With DFT-HSE06, we obtain for O-site N near the a-Al2O3/a-InGaZnO4 interface (d = 0.6 Å from interface 2 into a-InGaZnO4, first shell 1 Al / 1 Ga / 1 In) (remark: one site in one model) a total spin magnetic moment (q = 0) of 1 μB, a shortest interatomic distance from the N atom to a bonded neighbour, Al, charge state 0 of 1.827 Å, an IAO charge of the N atom, charge state 0 of -0.70 e and a largest local magnetic moment by Hirshfeld analysis, on N, charge state 0 of 0.75 μB.
With PBE0-D3(BJ)/SMD//B3LYP-D4, we obtain for HF2⁻-mediated Si–Ge bond breaking with NH4⁺ participation in the SiGe model compound Si(GeH3)3-GeH3 in water (3 extra explicit H2O, [preassociated etchant] = 1 M, direct route, no adduct) (remark: this method missed its lab check; ωB97M-V's barriers for Ge and SiGe are far above those from measured etch rates) a Gibbs free energy barrier at 25 °C (largest rise from the reactants or any preceding minimum) of 120.7 kJ/mol and a log10(k_Eyring/s⁻¹) per bond at 25 °C with 1 mol/L pre-associated etchant of -8.3.